DFT results

YV₂Al₄ [I4/mmm, #139], on the lattice of YNb2Al4; HSE06; calculated band gap Eg 0.00 eV
BaSrAg₄S₄ [C2/m, #12]; AM05; V/N 22.3 Å3/atom
Sn₅ZnS₃Se₃ [R3, #146]; r2SCAN; lowest ω_opt(Γ) (< 0 if imaginary) -70.02 cm^-1
Hf₂CN₄ [P-3m1, #164]; LDA; mh* (harmonic average over directions) 1.566 m_e; G_VRH 30.20 GPa; Young's modulus (Voigt–Reuss–Hill average) 86.11 GPa; single-crystal elastic constant C11 255.2 GPa; single-crystal elastic constant C12 175.9 GPa
SrHfV₂O₈ [C2/m, #12], -0.75% uniaxial strain along [001]; vdW-DF2; V/N 16.2 Å3/atom
CsYO₂ [P6₃/mmc, #194]; HSE06+BSE; real part of the complex refractive index at 589 nm with excitonic effects 2.115
half-Heusler lithium zinc arsenide; PET-MAD-S 1.6 (machine-learned potential); V/N 17.1 Å3/atom
CuPSe [Pmn21]; r2SCAN; calculated band gap Eg 0.00 eV